{"compound": "intermetallic Mg₄IrAuIn₂", "space_group": "P-6m2", "method": "GGA-PBEsol", "single-crystal elastic constant C33 [GPa]": 123.1, "single-crystal elastic constant C44 [GPa]": 29.10, "isotropic Poisson ratio (VRH)": 0.333, "longitudinal sound speed in the polycrystalline material [km s⁻¹]": 4.042, "transverse wave speed c_T in a polycrystalline solid [km s⁻¹]": 2.023, "Debye temperature from elastic constants [K]": 249.7}
{"compound": "Y₄As₃S", "space_group": "Cmmm", "method": "HSE", "ΔE_f [eV/atom]": -1.95}
{"compound": "SrGeN₂", "space_group": "I-42d", "method": "HSE", "calculated E_g (direct) [eV]": 4.030, "m_h* (harmonic average over directions) [m_0]": 1.001}
{"compound": "half-Heusler TiCoAs", "space_group": "F-43m", "method": "LDA", "cell volume per atom [A^3/atom]": 13.8}
{"compound": "Ag₂AsS₃", "space_group": "Imm2", "method": "PET-OMat-S (machine-learned potential)", "Voigt–Reuss–Hill shear modulus [GPa]": 14.74, "VRH-averaged elastic modulus E [GPa]": 40.01, "isotropic Poisson ratio (VRH)": 0.357, "longitudinal sound speed in the polycrystalline material [km s⁻¹]": 3.792, "transverse wave speed c_T in a polycrystalline solid [km s⁻¹]": 1.786, "Debye temperature from elastic constants [K]": 209.9}
{"compound": "SnSi7", "space_group": "R3", "method": "GGA-PBEsol", "remark": "without LO-TO splitting", "maximum zone-center phonon frequency (no LO-TO splitting) [cm⁻¹]": 471}
{"compound": "CaGeBr₄", "space_group": "C2/m", "system": "on the lattice of CaGeCl4", "method": "HSE", "calculated E_g (direct) [eV]": 3.318}
{"compound": "Hf₂CAs", "space_group": "R3m", "method": "r²SCAN", "cell volume per atom [A^3/atom]": 15.9}